Within DFT-PBEsol, In3Ga2As3Sb2(100) surface (space group No. 44) (4.3 Å slab) is found to have a surface energy per unit area of 0.4 J/m2.

Within PET-OMAD-S (machine-learned potential), a neutral S vacancy (site 2 of 4) in Hf2TaS4Se2 (space group P3m1) (36-atom cell, from the pure elements) (remark: doubtful: it includes the strain energy of another functional's geometry) is found to have a defect formation enthalpy ΔHf of 2.9 eV.

The point defect S_{Se} in Ni5InSe (space group No. 123) (substituted fraction x = 1/4) was studied in DFT-r2SCAN, where its mean density of states in a window of roughly ±0.4 eV centred on EF equals 0.575 states/eV per atom.

Within DFT-r2SCAN, SrIn5(100) surface (space group No. 65) (9.4 Å slab) is found to have a work function of 3.7 eV.

Within BEEF-vdW, V6W5Mo(001) surface (space group No. 71) (12.9 Å slab) is found to have a work function of 4.9 eV.

Within DFT-PBEsol, a neutral Si vacancy (next to 2 Si) in Y3Si4 (space group Cmcm) (28-atom cell) is found to have a mean density of states in a window of roughly ±0.4 eV centred on EF of 0.451 states/eV per atom.

SrCa2Zn2(100) surface (space group No. 65) (6.6 Å slab) was studied in DFT-HSE06, where its work function equals 2.7 eV.

Ru2IrSi3(110) surface (space group No. 123) (8.3 Å slab) was studied in HSEsol (remark: doubtful: it includes the strain energy of another functional's geometry), where its surface energy per unit area equals 1.3 J/m2.